SrIrIn2Ga2 intermetallic (Pmma), Ir_{i}⁰, supercell size: 24 atoms; DFT (r2SCAN); DOS near E_F (about ±0.4 eV) 0.186 states/eV per atom
HfTa2Cr8Al intermetallic (P3m1), Nb_{Ta} (next to 12 Cr, 3 Hf and 1 Ta), site fraction 1/6; DFT (r2SCAN); length of lattice vector a 4.866 Å; cell parameter along the c axis 7.984 Å; avg. dopant–NN distance (16 neighbors) 2.904 Å; change in cell volume per atom 0.075 %